Simulation summary

Si(100)-(2×1) with every dimer capped by one OH and one H, the OH groups aligned on one side of the row, F atom (in C4F5; bonded to C; F-C 1.36 Å) of reacted hexafluorobutadiene (split into C4F5 (on Si) and F (on Si)), θ = 0.85 nm⁻²
functional: PBEsol ΔSCF on r²SCAN+rVV10 geometries
remark: not checked against measurements; the surface is metastable, as it has a lower form; other products may be lower
F 1s core-level shift vs. gas-phase C4F6 (F bonded to C, F–C bond length 1.35 Å): -2.01 eV

aminated monoclinic HfO2(001), with 3.8 bridging NH2 and 3.8 bridging OH per nm², F atom (bonded to 2 Hf of the surface) of reacted hexafluorobutadiene (split into C4F5 (on O) and F (on Hf)), coverage 0.95 per nm²
functional: r²SCAN ΔSCF on r²SCAN+rVV10 geometries
remark: not checked against measurements; the surface is metastable, as it has a lower form; other products may be lower
F 1s core-level shift vs. gas-phase C4F6 (F bonded to C, F–C bond length 1.35 Å): -4.23 eV
initial-state part of the F 1s shift (relative to F bonded to C in gaseous C4F6, F-C 1.35 Å): -2.32 eV
final-state (screening) part of the F 1s shift (relative to F bonded to C in gaseous C4F6, F-C 1.35 Å): -1.91 eV

bare Ru(0001), F atom (bonded to Ti) of intact adsorbed TiF4, coverage 0.99 per nm²
functional: PBEsol ΔSCF on r²SCAN+rVV10 geometries
remark: not checked against measurements
ΔBE(F 1s) vs. F bonded to Ti in TiF4(g) (adsorbate-free surface work function Φ added): -3.77 eV